First-principles data

r²SCAN on HSE06 geometries predicts that N on O's site next to interstitial Cu in alpha-Al2O3 (R-3c) (charge +1, spin 1/2, about C1 symmetry, nucleus: Cu with 1 N at 1.90 Å, 5 O at 1.96 to 2.05 Å and 2 Al at 2.22 to 2.25 Å, part of the defect and with the most spin) (remark: transition-metal guests' couplings missed their lab check; much of the isotropic part may be the PAW potential's error; the orbital term is left out, and may be large) has an isotropic ⁶³Cu hyperfine coupling a of -20.2 MHz.

PBEsol on HSE06 geometries predicts that the Cu–Ga complex (Cu_{i}–Ga_{Si}) in α-quartz silica (P3221, no. 154) (charge -1, spin 1/2, about C1 symmetry, nucleus: Cu with 2 O at 1.96 to 2.29 Å and 1 Si at 2.34 Å, part of the defect and with the most spin) (remark: transition-metal guests' couplings missed their lab check; this charge is never the stable one) has an isotropic ⁶³Cu hyperfine coupling a of 3175 MHz and an axial ⁶³Cu hyperfine coupling b (A∥ = a + 2b) of 32.8 MHz.